Calculated properties

When ordered Al0.5Ga0.5Sb [P-4m2] is calculated with PET-OMat-S (machine-learned potential), the volume is 30.1 Å³ per atom. When Cd9Zn2HgS12 [Cm] is calculated with Stillinger-Weber (force field), the volume is 24.0 Å³ per atom.